Computed values

Crystal & Symmetry & System & Method & Result \\
\hline
Cd3BeS4 & I-42m & interstitial H & r²SCAN with HSE06 band edges & (+1/-1) charge transition level above the VBM 2.11 eV; (+1/-1) charge transition level below the CBM 0.60 eV \\
orthorhombic CuHg$_2$InS$_4$ & Pmn2$_1$ & antisite mercury on the indium sublattice & r²SCAN with HSE06 band edges & (0/-1) charge transition level above the VBM 0.03 eV; (0/-1) charge transition level below the CBM 0.69 eV \\